Calculated properties

Q: What does PBEsol ΔSCF on r2SCAN+rVV10 geometries give for an Al atom (in C2H6Al; bonded to 2 C, and to Cl of the surface) of reacted AlMe3 (split into C2H6AlCl (with Cl from the slab, with no bond to the surface) and CH3 (on Si)) on α-cristobalite SiO2(101) with 4.9 Cl per nm² (coverage 0.61 per nm²) (remark: not checked against measurements; other products may be lower)?
A: The Al 2p3/2 binding energy shift relative to Al bonded to 3 C in gas-phase trimethylaluminum is -0.11 eV.

Task: estimate the PBEsol ΔSCF on r2SCAN+rVV10 geometries result for a surface Al atom (bonded to 3 N, and to Cl of the adsorbate; level with the adsorbate-free surface's top heavy atom; Al-N 1.78 to 1.90 Å, Al-adsorbate Cl 2.29 Å; one of 2 alike) beside intact adsorbed TaCl5 on clean (10-10)-oriented AlN surface (coverage 1.08 × 10¹⁴ cm⁻²) (remark: its lab check passed, but had no case like this; partly dissociated, with a bond stretched by over 18%; at best metastable, as a reacted form is lower).
Answer: Al 2p3/2 core-level shift with respect to the substrate line 0.33 eV

Task: estimate the r2SCAN ΔSCF on r2SCAN+rVV10 geometries result for a surface Al atom (bonded to 3 O and H; 0.4 Å above the adsorbate-free surface's top heavy atom) beside intact adsorbed SiH3Cl on clean α-Al2O3(0001) (coverage 0.73 × 10¹⁴ cm⁻²) (remark: its lab check passed, but had no case like this; partly dissociated, with a bond stretched by over 18%; at best metastable, as a reacted form is lower; a bond of the surface opens).
Answer: Al 2p3/2 core-level shift with respect to the substrate line 0.38 eV, ΔBE_initial(Al 2p3/2) vs. substrate peak 0.13 eV and final-state (screening) contribution to the Al 2p3/2 binding energy shift from the substrate line 0.25 eV

Task: estimate the RPBE ΔSCF on r2SCAN+rVV10 geometries result for an Al atom (bonded to C and 2 Cl, and to O of the surface) of intact adsorbed AlMeCl2 on Ir(111)-(2×2) with 0.25 ML of O in fcc sites (coverage 0.98 × 10¹⁴ cm⁻²) (remark: not checked against measurements; at best metastable, as a reacted form is lower).
Answer: core-level Al 2p3/2 binding-energy shift (relative to Al bonded to C and 2 Cl in gaseous AlMeCl2, after adding the adsorbate-free surface's work function) -2.46 eV

Task: estimate the RPBE ΔSCF on r2SCAN+rVV10 geometries result for an Al atom (bonded to 2 C and Cl, and to N of the surface) of intact adsorbed AlMe2Cl on NH/TiN(111) (1 ML, bulk-continuation N sites) (coverage 1.08 × 10¹⁴ cm⁻²) (remark: not checked against measurements; an idealized termination; a bond of the surface opens).
Answer: Al 2p3/2 CLS (reference: Al bonded to 2 C and Cl in AlMe2Cl gas, WF of the adsorbate-free surface added) -4.96 eV

Task: estimate the r2SCAN ΔSCF on r2SCAN+rVV10 geometries result for an Al atom (bonded to 2 C and Cl, and to F of the surface) of intact adsorbed AlMe2Cl on monoclinic HfO2 (-111) surface after fluorination (18.3 × 10¹⁴ F atoms/cm²) (coverage 0.76 × 10¹⁴ cm⁻²) (remark: not checked against measurements; the surface is metastable, as it has a lower form; a bond of the surface opens).
Answer: Al 2p3/2 binding energy shift relative to Al bonded to 2 C and Cl in gas-phase AlMe2Cl -0.75 eV, initial-state effect on the Al 2p3/2 BE shift relative to the Al atom bonded to 2 C and Cl in AlMe2Cl vapor 0.27 eV and ΔBE_final(Al 2p3/2) vs. gas-phase AlMe2Cl, Al with 2 C and Cl neighbours -1.02 eV

Q: What does r2SCAN ΔSCF on r2SCAN+rVV10 geometries give for an Al atom (bonded to 3 Cl, and to F of the surface) of intact adsorbed AlCl3 on Si(100)-(2×1), with one F on each dimer atom (coverage 0.85 per nm²) (remark: not checked against measurements; at best metastable, as a reacted form is lower)?
A: The Al 2p3/2 BE shift from Al with 3 bonded Cl neighbors in AlCl3 vapor is -1.24 eV, the initial-state part of BE(Al 2p3/2) − BE(2p3/2 of Al bonded to 3 Cl in AlCl3 gas) is 0.23 eV and the final-state contribution to the Al 2p3/2 core-level shift relative to Al bonded to 3 Cl in gas-phase AlCl3 is -1.47 eV.

Task: estimate the CCSD(T) with a fixed core hole on r2SCAN+rVV10 geometries result for an Al atom (bonded to 3 C) of gaseous trimethylaluminium (AlMe3) (molecule in isolation) (remark: its lab check passed, but lacked some of these elements).
Answer: Al 2p3/2 BE shift from Al with 3 bonded Cl neighbors in AlCl3 vapor -3.20 eV

Task: estimate the r2SCAN ΔSCF on r2SCAN+rVV10 geometries result for an Al atom (in C4H10AlO; bonded to O and C, and to Ge of the surface) of the adsorbed product of the step Ge-H* + AlMe2(OiPr) → Ge-AlMe(OiPr)* + CH4 on Ge(100)-(2×1) with two H atoms per dimer, one at each end (coverage 0.78 × 10¹⁴ cm⁻²) (remark: not checked against measurements; the product may have lower forms).
Answer: Al 2p3/2 core-electron binding energy shift (ΔCEBE) from Al attached to O and 2 C in gaseous (CH3)2AlOCH(CH3)2 -1.31 eV, initial-state part of the Al 2p3/2 shift (relative to Al bonded to O and 2 C in gaseous AlMe2(OiPr)) 0.94 eV and final-state (screening) contribution to the Al 2p3/2 core-level binding-energy shift relative to Al bonded to O and 2 C in gaseous AlMe2(OiPr) -2.25 eV

Q: What does r2SCAN ΔSCF on r2SCAN+rVV10 geometries give for a surface Al atom (bonded to 6 Ni and 2 Al, and to O of the adsorbate; 0.2 Å above the adsorbate-free surface's top heavy atom) beside intact adsorbed WOCl4 on clean (110)-oriented NiAl surface (coverage 1.08 × 10¹⁴ cm⁻²) (remark: its lab check passed, but had no case like this; partly dissociated, with a bond stretched by over 18%)?
A: The Al 2p3/2 core-level shift with respect to the substrate line is 0.48 eV, the ΔBE_initial(Al 2p3/2) vs. substrate peak is 0.48 eV and the final-state (screening) contribution to the Al 2p3/2 binding energy shift from the substrate line is 0.00 eV.

Task: estimate the PBEsol ΔSCF on r2SCAN+rVV10 geometries result for an Al atom (in AlCl2; bonded to 2 Cl, and to 2 O of the surface) of the adsorbed product of the step O-H* + AlCl3 → O-AlCl2* + HCl on hydroxylated wurtzite ZnO(10-10), with 3.0 terminal OH, 3.0 bridging OH and 3.0 H2O per nm² (coverage 0.75 per nm²) (remark: not checked against measurements; the product may have lower forms).
Answer: Al 2p3/2 BE shift from Al with 3 bonded Cl neighbors in AlCl3 vapor -3.47 eV